DFT results

At the r2SCAN level, Y<sub>2</sub>ScSi<sub>2</sub> (Pnma) (remark: the magnetic order is undecided) shows a net spin moment of 0.20 Bohr magnetons per atom.
According to r2SCAN, Nd<sub>2</sub>PdO<sub>4</sub> (I4/mmm) (remark: 4f moments left out) has a net spin moment of 0.00 Bohr magnetons per atom.
According to r²SCAN+U+rVV10, Li<sub>2</sub>Ni<sub>4</sub>O<sub>5</sub> (P-3m1) has a net spin moment of 0.00 Bohr magnetons per atom.
At the r2SCAN level, LuAuO<sub>2</sub> (P6<sub>3</sub>/mmc) shows a theoretical density of 10.74 g cm⁻³, a signed distance to the hull of all other phases (positive above) of 57 meV atom⁻¹ and a cohesive energy of 5.78 eV/atom.
According to r²SCANh, Mn<sub>2</sub>InTaO<sub>6</sub> (R3) has a heat of formation of -2.39 eV/atom.
At the LDA level, Sc<sub>6</sub>Ta<sub>2</sub>C<sub>7</sub> (Fm-3m) shows a B<sub>0</sub> of 199 GPa.
At the r2SCAN level, TiPd12 (Im-3) shows a theoretical density of 10.98 g cm⁻³, a signed distance to the hull of all other phases (positive above) of 98 meV atom⁻¹, a cohesive energy of 4.29 eV/atom and an electronic DOS g(E<sub>F</sub>) of 1.34 per eV per atom.
According to r²SCAN+U, Mg<sub>13</sub>Ni<sub>4</sub>VO<sub>18</sub> (P4/nmm) has a V/N of 9.3 Å³/atom.
According to r2SCAN, Ni<sub>8</sub>Pt<sub>8</sub>B (I4/mmm) has a heat of formation of -0.11 eV/atom.
According to r2SCAN, Th4ZrAgIn2 (I4/mcm) has a modulus of rigidity of 29 GPa and a modulus of elasticity in tension of 77 GPa.
According to r2SCAN, Mn3InC (Pm-3m) has a theoretical density of 7.10 g cm⁻³, a cohesive energy of 4.05 eV/atom and an electronic DOS g(E<sub>F</sub>) of 0.467 per eV per atom.
According to r²SCAN+rVV10, the (321) surface of SiTe4O4F20 (I-4) has a surface energy σ of 0.09 J/m2.
At the r2SCAN level, Al2TeO6 (Pnma) shows a heat of formation of -2.34 eV/atom.
At the r2SCAN level, Zr2GaC (P63/mmc) shows a theoretical density of 6.45 g cm⁻³, a signed distance to the hull of all other phases (positive above) of 38 meV atom⁻¹, a cohesive energy of 6.29 eV/atom and an electronic DOS g(E<sub>F</sub>) of 0.30 per eV per atom.
At the r2SCAN level, millerite (NiS) (R3m) (no spin) shows a modulus of rigidity of 67.1 GPa and a modulus of elasticity in tension of 172 GPa.
According to r²SCAN, averaged at 300 K, over all directions, pyrochlore Y2Ge2O7 (Fd-3m) has a direction-averaged hole mass of 2.58 m_0.
According to r2SCAN, the (20-21) NdAl3C3 surface (P6_3/mmc, hexagonal) has a surface energy σ of 1.64 J/m2.
According to r2SCAN, Ti2W3N6 (P6322) has a V/N of 10.3 Å³/atom.
At the r2SCAN level, the CaLaLuHfO<sub>6</sub>(001) surface (Pc) (remark: may be polar) shows a surface energy σ of 1.47 J/m2.
At the r²SCAN+U level, V<sub>4</sub>O<sub>9</sub> (C2/m) (remark: the magnetic order is undecided) shows a net spin moment of 0.15 Bohr magnetons per atom.
At the r2SCAN level, the (100) surface of YIrB2 (Amm2) shows an electron work function of 1.90 eV.
At the r2SCAN level, La5Sn3C (P63/mcm) shows a V/N of 30.6 Å³/atom.
At the r²SCAN+rVV10 level, Cd<sub>14</sub>TiTe<sub>16</sub> (P-42m) shows a theoretical density of 5.67 g cm⁻³, a signed distance to the hull of all other phases (positive above) of 37 meV atom⁻¹ and a cohesive energy of 2.56 eV/atom.
According to RPBE, the (010) surface of LaGe (Cmcm) (slab: large) has an E<sub>ads</sub>(H) from RPBE of -0.39 eV.